A surface Al atom (bonded to 5 O, and to O of the adsorbate; 1.9 Å below the adsorbate-free surface's top heavy atom) beside intact adsorbed acetic acid on amorphous Al2O3 with 7.2 OH groups/nm² (at a coverage of 0.90/nm²) was studied in HSE06 ΔSCF on r²SCAN+rVV10 geometries (remark: one small patch, and a learned potential made the glass; the surface is metastable, as it has a lower form), where its Al 2p3/2 relative binding energy (substrate line set to zero) equals 0.72 eV. A surface Al atom (bonded to 6 Ni and 2 Al, and to F of the adsorbate; 0.2 Å above the adsorbate-free surface's top heavy atom) beside reacted CF3 (split into CF2 (on Ni) and F (on Al)) on bare NiAl(110) (coverage 1.08 per nm²) was studied in RPBE ΔSCF on r²SCAN+rVV10 geometries (remark: its lab check passed, but had no case like this; other products may be lower), where its Al 2p3/2 relative binding energy (substrate line set to zero) equals 0.36 eV.